Hf2GaO4 [#31] | DFT-r2SCAN | calculated band gap 0.0 eV
Ca2GeSiO6 [#14] | DFT-HSE06 | calculated least direct gap 4.71 eV